r²SCAN+D3(BJ)-ATM gives Mo3 S2 Se8 W2 (Cm) a formation energy of -0.8 eV per atom.
PET-MAD-S 1.6+D3(BJ) (machine-learned potential) predicts that double perovskite CaHe$_{2}$ZrF$_{6}$ has a formation energy of -3.2 eV per atom.
DFT-LDA predicts that wurtzite AlP (P6$_{3}$mc) (remark: doubtful: it includes the strain energy of another functional's geometry) has a formation energy of -0.6 eV per atom. Experimentally, AlP (zinc blende, F-43m) has a formation enthalpy of -167 kJ/mol, or -0.865 eV/atom (298 K).
MS1 predicts that scandium bismuth sulfide (ScBi$_{3}$S$_{6}$) (R-3) has a formation energy of -0.7 eV per atom.
GGA-PBEsol gives V$_{4}$Mo$_{5}$ intermetallic (C2/m) a formation energy of -0.1 eV per atom.
BLYP predicts that Mg$_{4}$La$_{5}$Al intermetallic (P4/mmm) (remark: doubtful: it includes the strain energy of another functional's geometry) has a formation energy of -0.2 eV per atom.
r²SCAN gives zirconium nickel germanide (ZrNi$_{2}$Ge$_{3}$) (I4/mmm) a formation energy of -0.5 eV per atom.
PBEsol+D3 predicts that Al8 As4 Ga1 In1 Sb6 (Pm) (remark: doubtful: it includes the strain energy of another functional's geometry) has a formation energy of -0.2 eV per atom.
GGA-PBEsol predicts that Ag3 Au1 Ga4 Mg4 Zr2 (Pm) has a formation energy of -0.3 eV per atom.
LDA+SOC gives platinum selenide (PtSe$_{2}$) (Pa-3) (remark: doubtful: it includes the strain energy of another functional's geometry) a formation energy of -0.2 eV per atom.
vdW-DF-cx predicts that Ca$_{4}$Ag$_{2}$AuBi intermetallic (R-3m) has a formation energy of -0.6 eV per atom.
MS-PBEl predicts that VMo4 (C2/m) (remark: doubtful: it includes the strain energy of another functional's geometry) has a formation energy of -0.1 eV per atom.
r²SCAN predicts that MoNi2Cu (P4/mmm) has a formation energy of 0.0 eV per atom.
GGA-PBEsol predicts that Ca$_{4}$Au$_{5}$In intermetallic (P4/mmm) has a formation energy of -0.7 eV per atom.
r²SCAN predicts that PtZnAg$_{7}$ intermetallic (Imm2) has a formation energy of 0.0 eV per atom.
SevenNet-0 (machine-learned potential) predicts that scandium nickel aluminum nitride (ScNiAlN) (P4/nmm) (remark: doubtful: it relaxed to a cell whose proportions differ from the given one's by over 8%) has a formation energy of -0.9 eV per atom.
r²SCAN gives iron nitride (FeN$_{4}$) (P-1) (remark: doubtful) a formation energy of 0.5 eV per atom.
GGA-PBEsol predicts that Ba$_{2}$RhNi intermetallic (R3m) has a formation energy of -0.1 eV per atom.
SCAN+rVV10 predicts that Nb2 S2 Te1 (Cm) (remark: doubtful: it includes the strain energy of another functional's geometry) has a formation energy of -1.0 eV per atom.
r²SCAN+D4 predicts that Bi2 S3 Sb2 Te3 (P2/m) has a formation energy of -0.3 eV per atom.
SOGGA predicts that YPt2Sn (P63/mmc) (remark: doubtful: it includes the strain energy of another functional's geometry) has a formation energy of -1.0 eV per atom.
r²SCAN gives Ag1 Al12 Cu1 Pt2 Ru2 (I4mm) a formation energy of -0.4 eV per atom.
GGA-PBEsol gives magnesium ruthenium cobalt germanide (MgRuCoGe) (F-43m) a formation energy of -0.2 eV per atom.
r²SCAN gives Pb3P2Se6 (P-3) a formation energy of -0.4 eV per atom.